Simulation summary

We ran r²SCAN on GaAs (gallium arsenide) (space group F-43m, #216) (under uniaxial compression along [111], all other stress components relaxed) and found that its minimum Christoffel stiffness over all directions and polarizations (12% strain in compression) is 24.8 GPa and its minimum Christoffel stiffness over all directions and polarizations (18% strain in compression) is 15.9 GPa.

When HfO2 (space group P21/c) (baddeleyite structure, axes a < b < c, β = 100°, in compression along [010], other stresses relaxed) is calculated with r²SCAN (remark: past the first instability in r2SCAN), the minimum Christoffel stiffness over all directions and polarizations (10% strain in compression) is -4.1 GPa.